First-principles data

| formula | symmetry | system | theory | remark | energy of substitution [eV] |
|---|---|---|---|---|---|
| MgCd4ZnS6 | P3m1 | Hg substituting for Cd (site 3 of 4), 1 in 16 | MACE-MPA-0 (machine-learned potential) | - | 1.05 |
| SbAs7 | Pm | P substituting for As (site 7 of 7), 1 in 28 | LDA | doubtful: it includes the strain energy of another functional's geometry | 0.16 |
| Ge1 Pt2 Si1 Ti2 | No. 115 | Ge-site As, 1/4 substitution | MACE-MPA-0 (machine-learned potential) | - | 0.47 |
| Na2 Nb4 O11 | No. 12 | Na-site Cu, 1/4 substitution | MACE-MPA-0 (machine-learned potential) | - | 3.28 |
| SiC | I-4m2 | In substituting for Si, under +0.5% of biaxial strain in the (001) plane, 1 in 16 | LDA | doubtful: it includes the strain energy of another functional's geometry | 4.21 |
| TiVS4 | P-3m1 | Ga substituting for V, under -2.4% of biaxial strain in the (0001) plane, 1 in 4 | PET-OMat-S (machine-learned potential) | doubtful: it includes the strain energy of another functional's geometry | 2.78 |
| Pt1 S2 Se2 Sn1 | No. 156 | Sn-site Al, 1/4 substitution | PET-OMat-S+D3(BJ) (machine-learned potential) | - | -1.09 |
| Al5 As6 Ga1 | No. 25 | As-site P (site 2 of 4), 1/12 substitution | MS2 | doubtful: it includes the strain energy of another functional's geometry | -0.20 |
| WMoS2Se2 | P-6m2 | Nb substituting for Mo, 1 in 4 | LDA | doubtful: it includes the strain energy of another functional's geometry | -0.79 |
| Bi2 C1 Ca3 Ti1 | No. 187 | Bi-site Ge, 1/8 substitution | MACE-MPA-0 (machine-learned potential) | - | 0.42 |
| Cd2 Mn3 Te5 | No. 8 | Te-site Se (site 4 of 5), 1/15 substitution | r2SCAN | not the ground state; doubtful: it includes the strain energy of another functional's geometry | -0.47 |
| Al1 B2 Ga1 N4 | No. 156 | N-site O (next to 1 B), 1/16 substitution | PBE | doubtful: it includes the strain energy of another functional's geometry | -1.11 |
| YGa2N3 | P3m1 | Mn substituting for Ga (site 2 of 2), 1 in 8 | SevenNet-l3i5 (machine-learned potential) | - | 0.98 |
| Sn2Si3Ge5 | I-4m2 | B substituting for Si (site 2 of 2), 1 in 9 | PBEsol | - | 0.97 |
| Al1 O3 Y1 | No. 74 | Y-site Sr, 1/8 substitution | PBEsol | - | 3.91 |
| Ba2 Mn1 O6 Ti1 | No. 225 | Ba-site Na, 1/8 substitution | WC | not the ground state; doubtful: it includes the strain energy of another functional's geometry | 4.52 |
| ordered Mg0.125Zn0.875O | No. 156 | O-site P (site 7 of 8), 1/24 substitution | PBE | doubtful: it includes the strain energy of another functional's geometry | 4.54 |
| Fe1 Ni4 | No. 12 | Ni-site Pt, 1/24 substitution | PBE | - | -0.22 |
| Mo2 Nb1 S8 W1 | No. 156 | Mo-site Sb (site 2 of 2), 1/6 substitution | PET-MAD-S 1.6 (machine-learned potential) | doubtful: it includes the strain energy of another functional's geometry | 4.90 |
| Al4 Cu1 Rh1 | No. 97 | Al-site Zn, 1/16 substitution | SevenNet-l3i5 (machine-learned potential) | - | 0.35 |
| Ta2NbP3 | C2 | W substituting for Ta (site 1 of 2), 1 in 10 | r2SCAN+D3(BJ) | doubtful: it includes the strain energy of another functional's geometry | 0.96 |
| ordered Al1.5Ga0.5O3 | No. 146 | Al-site Pb (site 2 of 3), 1/12 substitution | r2SCAN | doubtful: it includes the strain energy of another functional's geometry | 8.59 |
| Mg1 Pb1 Se1 Te1 | No. 160 | Pb-site Bi, 1/7 substitution | r2SCAN | - | 1.59 |
| wurtzite AlP | P63mc | Se substituting for P, 1 in 18 | PW91 | doubtful: it includes the strain energy of another functional's geometry | 0.76 |